DFT results

With DFT (r2SCAN), we obtain for InGa4As3Sb2 (space group R3m) a formation energy of -0.32 eV per atom. Calculations on TiRuSi (space group Pnma) with DFT-PBEsol yield a formation energy of -0.85 eV per atom. With PET-MAD-S 1.6+D3(BJ) (machine-learned potential), we obtain for C6H4ClBi3 (space group P-1) a formation energy of 0.54 eV per atom. Calculations on Nb7Cr (space group I4/mmm) with hybrid DFT (HSE06) yield a formation energy of 0.20 eV per atom.